We ran r²SCAN+rVV10 on the reaction Si2H6(g) + H* → SiH3* + SiH4(g) (exchange with a surface group; the molecule's Si atom gives one of its own H atoms to the leaving group, and takes the surface's) at a surface Si atom on Si(001)-2x1:H (cell cross-section 2.36 nm² parallel to the surface) and found that its d(Si–Si) at the TS (bond formed) is 3.10 Å, its TS bond distance Si-H, shorter of the two bonds formed in the reaction is 1.57 Å, its TS bond distance Si-H, longer of the two bonds formed in the reaction is 2.25 Å, its TS bond length of the Si–Si bond that is cleaved is 2.58 Å, its TS bond length of the shorter of the two Si–H bonds that are cleaved is 1.51 Å and its TS bond length of the longer of the two Si–H bonds that are cleaved is 1.80 Å. We ran r²SCAN+rVV10 on the reaction SiHCl3(g) → SiHCl2* + Cl* (dissociative adsorption) at the two atoms of one dimer (bare Si and bare Si) on H-precovered Si(001)-(2×1), reaction site excepted, with one C atom in the subsurface directly under the site (cell cross-section 2.36 nm² parallel to the surface) and found that its d(Si–Si) at the TS (bond formed) is 3.11 Å, its transition-state interatomic distance of the Cl–Si bond made in the reaction is 2.42 Å, its transition-state interatomic distance of the Si–Cl bond broken in the reaction is 2.16 Å and its lower limit of the transition-state imaginary frequency is 102 cm⁻¹. When the reaction SiH3CH3(g) → SiH2CH3* + H* (dissociative adsorption) at the two atoms of one dimer (bare Si and bare Si) on clean Si(001)-2×1 with one Ge atom just underneath the site (cell cross-section 2.36 nm² parallel to the surface) is calculated with r²SCAN+rVV10, the d(Si–Si) at the TS (bond formed) is 2.81 Å, the transition-state interatomic distance of the H–Si bond made in the reaction is 1.58 Å, the transition-state interatomic distance of the Si–H bond broken in the reaction is 1.77 Å and the lower limit of the transition-state imaginary frequency is 173 cm⁻¹.